When the (001) surface plane of lanthanum orthovanadate in I41/a (8.9 Å thin film) is calculated with r2SCAN, the CBM depth below vacuum is 3.75 eV. We ran r²SCAN+SOC on Pb substituting for Si (3-fold site) in scandium copper silicide (Sc3Cu4Si4) in C2/m (1 out of 12) (remark: doubtful: it includes the strain energy of another functional's geometry) and found that its ΔE_sub is 1.58 eV. When La substituting for Pu in plutonium(III) chloride in P63/m (1 out of 6) is calculated with PET-OMat-S (machine-learned potential), the ΔE_sub is -1.75 eV. When a neutral C vacancy in vanadium carbide (V3C) in Pmmn (supercell of 32 atoms, under carbon-rich conditions) is calculated with HSE06 (remark: doubtful: it includes the strain energy of another functional's geometry), the defect formation enthalpy ΔHf is 2.52 eV. We ran PBEsol on mercury zinc sulfide (HgZn2S3) in P3m1 (remark: without LO-TO splitting) and found that its ω_max(Γ) is 335 cm-1. When the (100) surface plane of rubidium lithium fluoride (RbLi2F3) in I4/mmm (9.6 Å thin film) is calculated with optPBE-vdW (remark: doubtful: it includes the strain energy of another functional's geometry), the surface energy γ is 0.52 J/m². When neutral antisite Si on the Ni sublattice in Ni3Mg2Si Laves phase (24-atom supercell) is calculated with rev-vdW-DF2, the DOS near EF (about ±0.4 eV) is 0.448 states/eV per atom. When the (11-20) surface plane of iridium rhodium zinc silicide (IrRhZn4Si2) in P-6m2 (6.0 Å thin film) is calculated with HSE06, the calculated band gap is 0.00 eV. We ran LDA on yttrium zirconium nitride (Y2ZrN3) in P-3m1 (remark: doubtful: it includes the strain energy of another functional's geometry) and found that its formation energy per atom is -2.15 eV per atom. When Ti substituting for Hf in hexagonal Laves phase Fe2Hf (1 out of 12) is calculated with PBEsol (remark: doubtful), the DOS near EF (about ±0.4 eV) is 1.002 states/eV per atom, the spin polarization ratio near the Fermi energy is -9.50 %, the total magnetization of the cell is 32.51 μ_B and the max. atomic spin moment ms is 1.651 μ_B. When the (100) surface plane of Co-Au-Cu-Sn compound CoAuCu4Sn6 in C2/m (12.5 Å thin film) is calculated with r2SCAN, the nearest-neighbor distance averaged over all atoms is 2.570 Å, the distance between the top and bottom atomic planes of the slab is 11.46 Å and the shortest interatomic distance is 2.481 Å. When ordered Al0.625Ga0.375P0.5As0.5 in P1 is calculated with PET-OMat-S (machine-learned potential), the formation energy per atom is -0.15 eV per atom. When the (110) surface of Sc3PdAg2 in P4/mmm (9.4 Å film) is calculated with HSE06 (remark: doubtful: it includes the strain energy of another functional's geometry), the surface energy γ is 1.22 J/m². We ran SOGGA on the (10-10) surface plane of Hf-Rh-Ni-Ga compound Hf3Rh2NiGa3 in P-62m (18.4 Å thin film) and found that its DOS near EF (about ±0.2 eV) is 0.603 states/eV per atom. When erbium manganese germanide (ErMn2Ge2) in I4/mmm is calculated with HSE06, the magnetization M is 2.01 Bohr magnetons per atom. When a neutral He interstitial in LaTiO3 in R-3c (30-atom cell) is calculated with HSE12s, the DOS near EF (about ±0.4 eV) is 0.337 states/eV per atom.